Calculated properties

r2SCAN+rVV10 on rev-vdW-DF2 geometries predicts that an ordered monolayer of the phosphonic acid C7H9O3P (R-PO(OH)2 → RPO3H* + H*, R = benzyl, H* on a surface anion) on rutile SnO₂, clean (110) surface (2.33 molecules per square nanometre, with 1 in the computational cell) (remark: not checked against measurements; sensitive to the slab's thickness; protons moved, so the layer isn't quite the equation's product) has a reaction energy per molecule (from the uncoated surface and the gas, negative if favourable) of -4.56 eV.
BEEF-vdW on rev-vdW-DF2 geometries predicts that an ordered monolayer of the carboxylic acid C12H25NO2 (R-COOH → RCOO* + H*, R = 11-aminoundecyl, H* on a surface anion) on bare rutile TiO2(110) (2.61 molecules per nm², 1 per cell) (remark: not checked against measurements; sensitive to the slab's thickness) has a reaction energy per molecule (from the uncoated surface and the gas, negative if favourable) of -1.98 eV.
BEEF-vdW on rev-vdW-DF2 geometries gives an ordered monolayer of the sulfonic acid C18H38O3S (R-SO3H → RSO3* + H*, R = octadecyl, H* on a surface anion) on bare tetragonal SrTiO3(001), TiO2-ended (4.95 molecules per nm², 3 per cell) (remark: not checked against measurements) a reaction energy per molecule (from the uncoated surface and the gas, negative if favourable) of -2.72 eV.
r2SCAN+rVV10 on rev-vdW-DF2 geometries gives an ordered monolayer of the amine C6H7N (R-NH2 → RNH2*, R = phenyl) on uncoated NiAl(110) substrate (4.33 molecules per square nanometre, with 2 in the computational cell) (remark: not checked against measurements) a reaction energy per molecule (from the uncoated surface and the gas, negative if favourable) of -0.96 eV and a work function of the uncoated surface of 4.86 eV.